Q: What does HSE06+D3(BJ) give for monoclinic C12H16CdN2S8 in C2/m, no. 12 (-0.8% biaxial strain in the (010) plane) (remark: doubtful)?
A: The mean electron mass is 1.53 m_e.

Task: estimate the PBEsol result for triclinic AsSc3Te4Zn in P1, no. 1.
Answer: mean electron mass 2.01 m_e

Task: estimate the PBEsol result for cubic AlN (aluminium nitride) in Fm-3m, no. 225 (-0.75% uniaxial strain along [001]).
Answer: mean electron mass 0.40 m_e

Task: estimate the vdW-DF-cx result for tetragonal BiCsNa2Se4 in I-42m, no. 121.
Answer: mean electron mass 0.63 m_e

Task: estimate the TM result for monoclinic C2H4O2SSe in Pc, no. 7 (at 1.5 GPa).
Answer: mean electron mass 0.93 m_e

Task: estimate the HSE06 result for scheelite-type lutetium vanadate in I4_1/a, no. 88 (+0.8% biaxial strain in the (001) plane).
Answer: mean electron mass 2.05 m_e

Q: What does PBEsol give for rhombohedral KRhSe2 in R-3m, no. 166 (+2% uniaxial strain along [0001])?
A: The mean electron mass is 0.28 m_e.

Q: What does OFR2 give for Pb3Cd3S2Se4 in P-3m1?
A: The mean electron mass is 0.19 m_e.

Task: estimate the r2SCAN result for cubic GeS4Sc2 in Fd-3m, no. 227.
Answer: mean electron mass 0.64 m_e

Q: What does r2SCAN give for orthorhombic FHMg in Pmn2_1, no. 31 (remark: doubtful)?
A: The mean electron mass is 0.75 m_e.

Q: What does GLLB-SC give for triclinic Ga2Se2Te in P1, no. 1?
A: The mean electron mass is 0.18 m_e.

Q: What does r2SCAN give for rhombohedral HfO3Zn in R-3, no. 148 (at 6 GPa)?
A: The mean electron mass is 0.42 m_e.

Task: estimate the r2SCAN result for chalcopyrite copper aluminum sulfide in I-42d, no. 122 (+1% biaxial strain in the (001) plane).
Answer: mean electron mass 0.43 m_e
In experiments on unstrained CuAlS2 (I-42d), the electron mass is 0.12 m_e (single crystal, exciton reflectivity analysis).

Q: What does r2SCAN give for rhombohedral GeLiNaO6Te in R3, no. 146 (on the lattice of NaLiTiTeO6)?
A: The mean electron mass is 0.47 m_e.

Q: What does PBEsol give for LiAlSe2 in I-42d?
A: The mean electron mass is 0.40 m_e.

Q: What does LDA give for trigonal Al3Ga5S3Se5 in P3m1, no. 156?
A: The mean electron mass is 0.56 m_e.

Task: estimate the PBEsol+D3(BJ) result for PbGeIn2F10 in C2.
Answer: mean electron mass 0.61 m_e

Task: estimate the r2SCAN result for rhombohedral NaCl (table salt) in R3m, no. 160.
Answer: mean electron mass 0.49 m_e

Q: What does HSE12 give for orthorhombic B3Ba2N6NaSr2 in Fmmm, no. 69 (on the lattice of NaSr2Pb2B3N6)?
A: The mean electron mass is 0.38 m_e.

Task: estimate the LDA result for WSe2 in P-6m2 (at 1 GPa).
Answer: mean electron mass 0.47 m_e

Q: What does r2SCAN give for trigonal Al2O6Te in P-31m, no. 162?
A: The mean electron mass is 0.35 m_e.

Q: What does GFN1-xTB (tight binding) give for tetragonal AlB4N5 in I-4m2, no. 119 (-0.5% biaxial strain in the (100) plane) (remark: doubtful)?
A: The mean electron mass is 2.21 m_e.

Task: estimate the HSE06 result for tetragonal AlGeNaSe4 in I-4, no. 82.
Answer: mean electron mass 0.67 m_e

Q: What does LDA give for rhombohedral Ag3C6LiNa2 in R32, no. 155?
A: The mean electron mass is 0.37 m_e.